Simulation summary

When a C atom (in C5H15N2Si; bonded to 3 H and Si) of the adsorbed product of the step O-H* + SiMe2(NMe2)2 → O-SiMe(NMe2)2* + CH4 on am-SiO2 with a surface OH concentration of 4.1 per nm² (coverage 0.69 per nm²) is calculated with PBEsol ΔSCF on r2SCAN+rVV10 geometries (remark: its lab check passed, but had no case like this; one small patch, and a learned potential made the glass; the surface is metastable, as it has a lower form; the product may have lower forms), the C 1s XPS binding energy referred to the vacuum level of the surface before adsorption and calibrated to a single measured peak is 290.05 eV.
When a C atom (in C2H5O; bonded to 3 H and C) of reacted EtOH (split into C2H5O (on Hf) and H (on O)) on bare monoclinic HfO2(001) (coverage 0.95 per nm²) is calculated with HSE06 ΔSCF on r2SCAN+rVV10 geometries (remark: its lab check passed, but had no case like this; the surface is metastable, as it has a lower form; other products may be lower), the C 1s XPS binding energy referred to the vacuum level of the surface before adsorption and calibrated to a single measured peak is 290.29 eV.